[r2SCAN+rVV10 with HSE06 band edges] P63/mmc Na3Sb(10-11) on F-43m BN(110): valence offset (film less substrate) = 3.53 eV, conduction offset (film less substrate) = -1.38 eV
[r2SCAN+rVV10 with HSE06 band edges] cubic Xe(100)/tetragonal Cu2HgSiTe4(001): valence offset (film less substrate) = -3.40 eV, conduction offset (film less substrate) = 2.88 eV
[r2SCAN+rVV10 with HSE06 band edges] Fm-3m MgO(100) on P63/mmc Al5C3N(0001): valence offset (film less substrate) = -2.54 eV, conduction offset (film less substrate) = 1.85 eV
[r2SCAN+rVV10 with HSE06 band edges] P63/mmc BN(0001) on I41/a SrAu2O4(112), fit 2: valence offset (film less substrate) = 0.902 eV, conduction offset (film less substrate) = 3.29 eV
[r2SCAN+rVV10 with HSE06 band edges] cubic NaBr(100)/tetragonal CdSnAs2(110), fit 3: valence offset (film less substrate) = -2.39 eV, conduction offset (film less substrate) = 2.76 eV
[r2SCAN+rVV10 with HSE06 band edges] cubic KCl(100)/cubic SnTe(100), fit 2: valence offset (film less substrate) = -3.59 eV, conduction offset (film less substrate) = 2.75 eV
[r2SCAN+rVV10 with HSE06 band edges] cubic ZnAl2O4(110)/tetragonal Ba2CaWO6(112): valence offset (film less substrate) = -0.391 eV, conduction offset (film less substrate) = 1.40 eV
[r2SCAN+rVV10 with HSE06 band edges] zircon-type ZrSiO4(110)/tetragonal YPO4(110), fit 2: valence offset (film less substrate) = 0.0174 eV, conduction offset (film less substrate) = -1.36 eV
[r2SCAN+rVV10 with HSE06 band edges] cubic Na2S(110)/orthorhombic Ba2ZnAs2(010): valence offset (film less substrate) = -2.66 eV, conduction offset (film less substrate) = -0.189 eV
[r2SCAN+rVV10 with HSE06 band edges] trigonal MgO2H2(0001)/cubic GaN(110), fit 3: valence offset (film less substrate) = -2.05 eV, conduction offset (film less substrate) = 1.49 eV
[r2SCAN+rVV10 with HSE06 band edges] cubic MgSe(100)/trigonal Pr2O3(0001) (remark: 4f levels left out): valence offset (film less substrate) = 1.59 eV, conduction offset (film less substrate) = -1.07 eV
[r2SCAN+rVV10 with HSE06 band edges] cubic BaSnO3(100)/P-AuBr(001): valence offset (film less substrate) = -0.357 eV, conduction offset (film less substrate) = -0.276 eV
[r2SCAN+rVV10 with HSE06 band edges] cubic KBr(110)/rhombohedral Al2O3(01-12): valence offset (film less substrate) = 0.728 eV, conduction offset (film less substrate) = -1.95 eV
[r2SCAN+rVV10 with HSE06 band edges] Fm-3m MgO(100) on P4/ncc Sr3SiO5(101): valence offset (film less substrate) = -0.293 eV, conduction offset (film less substrate) = 0.788 eV
[r2SCAN+rVV10 with HSE06 band edges] orthorhombic GdAlO3(001)/cubic Si(110) (remark: 4f levels left out): valence offset (film less substrate) = -4.33 eV, conduction offset (film less substrate) = 1.39 eV; vs experiment: the interface of Si with GdAlO3 (hexagonal): conduction band offset = 2.1 eV (GdAlO3's edge is the higher, film, internal photoemission)
[r2SCAN+rVV10 with HSE06 band edges] Pna21 ZnGeN2(010) on 4H SiC(11-20): valence offset (film less substrate) = -0.979 eV, conduction offset (film less substrate) = -0.856 eV
[r2SCAN+rVV10 with HSE06 band edges] cubic BaF2(111)/trigonal HfS2(0001): valence offset (film less substrate) = -2.31 eV, conduction offset (film less substrate) = 4.68 eV
[r2SCAN+rVV10 with HSE06 band edges] cubic KCl(100)/cubic TbNiSb(100) (remark: 4f levels left out): valence offset (film less substrate) = -5.63 eV, conduction offset (film less substrate) = 0.514 eV
[r2SCAN+rVV10 with HSE06 band edges] Fm-3m LiBr(100) on Imma Zn2SnO4(001) [spinel (100)]: valence offset (film less substrate) = 0.281 eV, conduction offset (film less substrate) = 3.60 eV
[r2SCAN+rVV10 with HSE06 band edges] cubic CdSe(110)/tetragonal MnO2(110): valence offset (film less substrate) = 1.06 eV, conduction offset (film less substrate) = 0.678 eV
[r2SCAN+rVV10 with HSE06 band edges] Pnma YScO3(001) on F-43m BeTe(110): valence offset (film less substrate) = -2.62 eV, conduction offset (film less substrate) = 1.30 eV
[r2SCAN+rVV10 with HSE06 band edges] hexagonal BN(0001)/tetragonal Bi2O2Se(112): valence offset (film less substrate) = -1.42 eV, conduction offset (film less substrate) = 3.15 eV
[r2SCAN+rVV10 with HSE06 band edges] hexagonal PbI2(0001) [4H polytype]/hexagonal MoSe2(0001): valence offset (film less substrate) = -1.10 eV, conduction offset (film less substrate) = -0.298 eV
[r2SCAN+rVV10 with HSE06 band edges] I-43d Bi4Ge3O12(110) on F-43m SiC(110): valence offset (film less substrate) = -1.40 eV, conduction offset (film less substrate) = 0.957 eV